DFT results

Calculations on Rb2AgAlI6 (space group Fm-3m) with PBEsol+D3(BJ) yield a bulk modulus of 28 GPa.
Calculations on orthorhombic TaMoPt<sub>4</sub> (space group Pmmm, orthorhombic) with HSE06 hybrid DFT yield a density of states within about 0.2 eV of the Fermi level of 0.411 states/eV per atom, a shear modulus (Hill average) of 141.5 GPa, a Young's modulus (Hill average) of 366.0 GPa, a Poisson's ratio (Hill average) of 0.293, a longitudinal speed of sound in a polycrystal of 5.026 km/s and a transverse speed of sound in a polycrystal of 2.719 km/s.